* amorphous SiO2 (densified), one H2 molecule, at one supercell's bottleneck, ringed by 8 Si and 8 O atoms and centred 1.92 Å from the nearest atom of the empty host, with a closest H–O contact of 2.18 Å: r2SCAN on r2SCAN+rVV10 geometries (remark: not checked against measurements; the glass is a bond-switching model) activation energy for permeation, from the gas phase to the top of the easiest path through the glass 0.72 eV, Ea for diffusion (highest transition state on the easiest route through the glass vs. the most stable site) 0.76 eV